Simulation summary

Crystal, Symmetry, System, Theory, Remark, Result
Cr1 Ta3(110) slab, P4/mmm, film thickness 6.7 Å, PBEsol, -, theoretical band gap 0.00 eV
U2Fe2Sn, P4/mbm, "(100) surface, 3.6 Å film", LDA, "doubtful: differences from other cells or methods may come from unequal k-meshes, smearings or other settings", largest spin moment on one atom 1.391 μB
ordered In0.5Al0.5P0.25Sb0.5As0.25, Cmm2, -, r2SCAN, -, longitudinal speed of sound in a polycrystal 4.655 km/s; transverse speed of sound in a polycrystal 2.603 km/s; elastic Debye temperature 284.2 K
Ag4Al, I4/m, "(101) surface, 10.2 Å film", EAM (force field), -, surface energy 1.14 J/m2
As2 S1 Se2, R-3m, -, r²SCAN+D3(BJ), -, formation energy -0.12 eV/atom
As2 Ba1 Nb1 Rh1(100) slab, I-4m2, film thickness 10.2 Å, PBEsol, -, surface energy 1.34 J/m2
L12 TiAl3, -, "vanadium-on-Ti substitution, substituted fraction x = 1/8", PBEsol, -, substitution energy 1.02 eV
Au2 Ga2 Y1, P4/nmm, -, MS1, -, theoretical band gap 0.00 eV